CdZn4Se4S (Imm2); DFT-r2SCAN (remark: signs depend on the cell's orientation); nonlinear optical coefficient d31 -22.1 pm/V; nonlinear optical coefficient d32 21.7 pm/V; nonlinear optical coefficient d33 0.04 pm/V
Si5O(PO4)6 (R-3), hole transport; r2SCAN + SOC (remark: The holes are so heavy that they may hop rather than move in bands, which the calculation assumes); Seebeck coefficient (1e+18 cm⁻³ doping, 900 K) 807 μV K⁻¹; Seebeck coefficient (1e+19 cm⁻³ doping, 900 K) 608 μV K⁻¹; Seebeck coefficient (1e+20 cm⁻³ doping, 900 K) 410 μV K⁻¹; Seebeck coefficient (1e+21 cm⁻³ doping, 900 K) 209 μV K⁻¹
CdBeTe2 (Cm), electron carriers; r2SCAN + SOC; maximum power factor divided by relaxation time at 300 K with a Seebeck coefficient magnitude of at least 100 μV/K 16 ×10¹⁰ W/(m K² s)
Pd3Te2 (Cmcm); DFT-r2SCAN; ΔEf -0.34 eV atom⁻¹
WTe2 (Pmn21); r2SCAN + SOC (remark: The undoped crystal's own electrons and holes change the coefficient by 10 μV/K or more up to 10²⁰ per cm³ at 300 K, up to 10²¹ at 600 K and up to 10²¹ at 900 K, and the second set's often at heavier doping and lower temperature too. Those values, of which some even have their sign reversed, hang on the overlap, and on giving electrons and holes the same relaxation time. r2SCAN can close a real gap. HSE06 gives these bands no gap); Seebeck coefficient along a at zero doping and T = 300 K -29 μV K⁻¹; Seebeck coefficient along a at zero doping and T = 600 K -64 μV K⁻¹; Seebeck coefficient along a at zero doping and T = 900 K -72 μV K⁻¹; b-axis Seebeck coefficient αb (undoped, T = 300 K) -5 μV K⁻¹; b-axis Seebeck coefficient αb (undoped, T = 600 K) 3 μV K⁻¹; b-axis Seebeck coefficient αb (undoped, T = 900 K) 23 μV K⁻¹
Y3MnO6 (Cmc2_1), for T = 600 K; r2SCAN+U; frequency ω at which the normalized cumulative κL reaches 50% 59 cm⁻¹; frequency ω at which the normalized cumulative κL reaches 90% 269 cm⁻¹
SrCaMnGaO5 (C2); r2SCAN+U and HSE06 (remark: signs depend on the cell's orientation); piezoelectric coefficient d34 -0.5 pC/N; piezoelectric coefficient d36 -1.3 pC/N
GeAs (R3m); r2SCAN+rVV10 (remark: may be too low, without LO-TO splitting); largest phonon frequency in the Brillouin zone 318 cm⁻¹
SrSn4Te5 (Immm), electron carriers; HSE06 + SOC; Seebeck coefficient (1e+18 cm⁻³ doping, 600 K) -485 μV K⁻¹; Seebeck coefficient (1e+19 cm⁻³ doping, 600 K) -314 μV K⁻¹; Seebeck coefficient (1e+20 cm⁻³ doping, 600 K) -163 μV K⁻¹; Seebeck coefficient (1e+21 cm⁻³ doping, 600 K) -80 μV K⁻¹
SrMn(BO3)2 (R-3), at 600 K; r2SCAN+U; third-order force as a percentage of the second-order force for classical thermal displacements 19; % of heat-carrying phonon scattering from 4ph processes 12; off-diagonal contribution to lattice thermal conductivity in percent 10
Sr3Ga2P4 (Pnnm), electrons; r2SCAN + SOC (remark: The undoped crystal's own electrons and holes change the coefficient by 10 μV/K or more up to 10¹⁸ per cm³ at 900 K, and the second set's often at heavier doping and lower temperature too. Those values hang on the gap, and on giving electrons and holes the same relaxation time. r2SCAN usually makes a gap too narrow. HSE06 gives these bands a gap of 1.20 eV); Seebeck coefficient (1e+18 cm⁻³ doping, 600 K) -570 μV K⁻¹; Seebeck coefficient (1e+19 cm⁻³ doping, 600 K) -374 μV K⁻¹; Seebeck coefficient (1e+20 cm⁻³ doping, 600 K) -182 μV K⁻¹; Seebeck coefficient (1e+21 cm⁻³ doping, 600 K) -30 μV K⁻¹
Ga2CrMoO6 (C2/c), at 600 K; r2SCAN+U; frequency ω at which the normalized cumulative κL reaches 50% 69 cm⁻¹; frequency ω at which the normalized cumulative κL reaches 90% 167 cm⁻¹
Zr3CN2 (Immm); DFT-r2SCAN (remark: without LO-TO splitting); highest Γ-point phonon frequency 574 cm⁻¹
Ba2YAlO5 (P2_1/c), for T = 300 K; DFT-r2SCAN; phononic part of the thermal conductivity for heat flow along the crystallographic a axis 1.9 W/mK; κL along b 2.1 W/mK; c-axis lattice thermal conductivity 1.7 W/mK
ScSbTe3 (Pnma); r2SCAN+rVV10; volume 32.5 Å³/atom
NiMn2Ti3(PO4)6 (R3), for T = 300 K; r2SCAN+U; phonon frequency below which 50% of the heat is carried for a grain size of 100 nm 69 cm⁻¹; phonon frequency below which 90% of the heat is carried for a grain size of 100 nm 194 cm⁻¹